Q: What does HSE06 give for rhombohedral TlErSe2 in R-3m, no. 166 (remark: without spin-orbit coupling)?
A: The density-of-states mass of the holes in HSE06 is 0.29 mₑ, the density-of-states mass of the electrons in HSE06 is 2.41 mₑ, the complexity factor of the holes in HSE06 is 1.2, the hole mass in HSE06, in the lightest direction is 0.14 mₑ, the hole mass in HSE06, in the heaviest direction is 0.44 mₑ and the least vertical distance from the holes' band to the next, near its edge, in HSE06 is 1.14 eV.

Task: estimate the HSE06+D3 result for cubic ScSb in F-43m, no. 216 (remark: without LO-TO splitting).
Answer: highest zone-center phonon 230 cm-1

Task: estimate the harmonic phonons (r2SCAN+U, with PBEsol+U's Born charges) result for triclinic CaV2O4 in P-1, no. 2.
Answer: lowest optical phonon at Γ (negative if imaginary) by r2SCAN+U 145 cm⁻¹, highest phonon at Γ without the LO shift by r2SCAN+U 606 cm⁻¹, lowest phonon among the waves that double the cell (negative if imaginary) by r2SCAN+U 54 cm⁻¹, most imaginary phonon (negative, or 0 if there is none) by r2SCAN+U 0 cm⁻¹, top of the phonon spectrum by r2SCAN+U 672 cm⁻¹ and mean phonon frequency by r2SCAN+U 366 cm⁻¹

Task: estimate the DD-r2SCANH result for Al2Si7C7N2 in P3m1.
Answer: excess of the least direct gap over the band gap by DD-r2SCANH 1.37 eV

Task: estimate the r2SCAN result for rhombohedral K4MgBi2 in R-3m, no. 166.
Answer: magnetic moment 0.00 μB/atom

Task: estimate the r2SCAN, of the electrons alone, at long wavelengths result for AcN in P63mc.
Answer: birefringence 0.031 and refractive index 2.513

Q: What does r2SCAN give for orthorhombic Tl2Cu2SiTe4 in Ibam, no. 72?
A: The density is 6.90 g/cm³, the energy above competing phases is 44 meV/atom, the cohesive energy is 3.05 eV/atom and the states at Fermi level is 0.06 per eV per atom.

Q: What does r2SCAN, for the best-conducting or the mean polarisation give for rhombohedral Sc3Zr3TaN8 in R-3m, no. 166?
A: The energy of the lowest plasmon for the best-conducting or the mean polarisation is 1.73 eV.